Simulation summary

At the r²SCAN level, Zr4C3N (R-3m) shows a TDDFT absorption depth at 30.4 nm of 7.3 nm, a TDDFT absorption depth at 58.4 nm of 11.5 nm, a reflectivity at 30.4 nm (TDDFT) of 6.74 % and a reflectivity at 58.4 nm (TDDFT) of 17.7 %. According to r²SCAN, rhombohedral ZnPtF6 (No. 148) has a density of 6.32 g/cm3, an energy relative to the most stable decomposition products of -85 meV/atom and a crystal binding energy relative to isolated atoms of 3.51 eV atom⁻¹. Experiment gives ZnPtF6 (R-3) a density of 6.31 g/cm³ (LiSbF6 type, powder). At the r²SCAN level, LuGaO3 (P63cm) shows a mean atomic volume of 11.9 Å^3/atom. According to r²SCAN, LaPt2Ge2 (P21/c) has a K_0 of 136 GPa. At the HSEsol level, orthorhombic GaAl4Sb5 (No. 44) shows a calculated band-gap energy of 1.55 eV. In the lab, Al0.8Ga0.2Sb (alloy, F-43m) shows a band gap of 1.49 eV (300 K, cast ingot, p-type 8.6e17 to 2.8e18 cm-3, optical). At the r²SCAN level, orthorhombic La4S3 (No. 65) shows a r2SCAN resistivity of a square wire of width 8 nm at 300 K, including any spin-orbit correction of 51.1 μΩ-cm, a r2SCAN Drude scattering time τ of electrons at 300 K, including any SOC correction of 12.7 fs, a r2SCAN Ziman electron-phonon resistivity at 77 K, SOC-corrected where applicable of 9.01 μΩ-cm, a Drude plasma energy at the r2SCAN level, with any correction for the spin-orbit interaction of 2.78 eV, a temperature coefficient of the phonon-limited resistivity at 300 K of 0.355 % per K and a maximum-to-minimum directional resistivity ratio from r2SCAN with any spin-orbit coupling correction of 2.75. At the r²SCAN level, Y2IrO6 (P21/c) shows a density of 6.60 g/cm3, an energy relative to the most stable decomposition products of 38 meV/atom and a crystal binding energy relative to isolated atoms of 6.07 eV atom⁻¹. According to r²SCAN, the (100) orthorhombic cesium telluride surface (No. 62) has a surface energy of 0.18 J m⁻². According to a photodiode's simulation (drift-diffusion, with HSE06's gap and carriers and r²SCAN's spectrum), tetragonal Ag2ZnGeTe4 (No. 82) has a photodetector bandwidth of 27.81 GHz, an efficiency-bandwidth product of 27.74 GHz, a photocurrent density at saturation of 3047.4 A/cm² and a quantum efficiency η at λ = 980 nm of 100 %. At the r²SCAN level, hexagonal Lu2In (No. 194) shows a shear modulus G of 36 GPa and a modulus of elasticity of 91 GPa. At the r²SCAN level, the (310) surface of Ba2In2O5 (Ima2) (remark: may be polar) shows a surface energy of 1.08 J m⁻². At the r²SCAN level, Ta7(P2O7)8 (P-1) shows a mean atomic volume of 13.9 Å^3/atom. At the r²SCAN level, tetragonal In2AlSb3 (No. 119) shows a shear modulus G of 25 GPa and a modulus of elasticity of 65 GPa. At the r²SCAN level, the (001) surface of NbFe3Ni12 (P4/mmm) shows a surface energy of 2.47 J m⁻². At the r²SCAN, for the best-conducting or the mean polarisation level, orthorhombic La2Al3Sn (No. 25) (remark: above a zero of ε1 at 0.68 eV that is too damped to count) shows a lowest plasmon energy (best-conducting or mean polarization) of 12.80 eV. At the r²SCAN level, tetragonal Ta4MoC4 (No. 87) shows a K_0 of 292 GPa. At the r²SCAN+U level, trigonal Mg2MnF6 (No. 162) (remark: without LO-TO splitting) shows a highest-frequency Γ mode without LO–TO splitting of 474 cm-1. At the r²SCANh level, Ba4Ce2In2O11 (Pm) shows a calculated band-gap energy of 3.37 eV. At the r²SCAN level, the (11-22) hexagonal Zr3O surface (No. 182) shows a work function Φ of 3.24 eV. According to Meep, on r²SCAN+rVV10, rhombohedral AsTe3 (No. 166) has a contrast for dense lines and spaces on the mask of 99.9 % and a best focus (BF) difference between two pitches on the photomask of 17.0 nm. According to r²SCAN, tetragonal LaRh2Si2 (No. 139) has a r2SCAN resistivity of a square wire of width 8 nm at 300 K, including any spin-orbit correction of 23.8 μΩ-cm, a r2SCAN Drude scattering time τ of electrons at 300 K, including any SOC correction of 12.1 fs, a r2SCAN Ziman electron-phonon resistivity at 77 K, SOC-corrected where applicable of 3.23 μΩ-cm, a Drude plasma energy at the r2SCAN level, with any correction for the spin-orbit interaction of 4.10 eV, a phonon-limited TCR at 300 K (r2SCAN, including any SOC correction) of 0.380 % per K and a maximum-to-minimum directional resistivity ratio from r2SCAN with any spin-orbit coupling correction of 2.14. According to r²SCAN, the (100) tetragonal ScAgAl2 surface (No. 123) has a surface energy of 1.34 J m⁻². At the r²SCAN level, hexagonal BaTl2 (No. 194) (spin polarisation off) shows a mean atomic volume of 34.6 Å^3/atom. According to r²SCAN, tetragonal Rh2Zn3 (No. 139) has a density of 9.98 g/cm3, an energy relative to the most stable decomposition products of 38 meV/atom, a crystal binding energy relative to isolated atoms of 3.47 eV atom⁻¹ and a N(E_F) of 0.32 per eV per atom.